Crystal & Symmetry & Case & Method & Remark & Result \\
\hline
trinickel silicide & No. 221 & one He atom captured by the Ni monovacancy, He next to 8 Ni and 4 Si & DFT-r2SCAN & not checked against measurements & binding energy E$_{b}$ between the vacancy and the He interstitial (zero-point vibrations omitted, positive if binding is favourable) 2.97 eV; interstitial He–vacancy binding energy including zero-point energy (positive = attractive) 2.97 eV \\
WN & Pm-3m & He trapped at a vacancy of W, He next to 4 N & PBEsol on rescaled r2SCAN geometries & not checked against measurements & binding energy E$_{b}$ between the vacancy and the He interstitial (zero-point vibrations omitted, positive if binding is favourable) 0.18 eV; E$_{b}$(He–vacancy) for interstitial He (positive = bound, incl. r²SCAN ZPE) 0.20 eV \\